Mg5TiPt6 in Immm; r2SCAN; states at the Fermi level: 0.28 per eV per atom